[r²SCAN] Al (Fm-3m), substitutional-interstitial Ta-O pair (Ta on the Al site), 108-site supercell, 2.16 Å apart, sharing 3 host neighbours, O beside 3 Al: change in the relaxation volume on pairing = 2.4 Å³, largest displacement of a host atom = 0.17 Å, Bader charge of Ta = -0.61 e, shortest Ta-Al distance = 2.73 Å, displacement of Ta off the lattice site = 0.16 Å, Bader charge of O = -1.76 e